PbCdSnS3 in P3m1; PET-OMAD-S (machine-learned potential); E$_{form}$: -0.52 eV per atom
LiGaSSe in R3m; optB88-vdW (remark: doubtful: it includes the strain energy of another functional's geometry); E$_{form}$: -0.68 eV per atom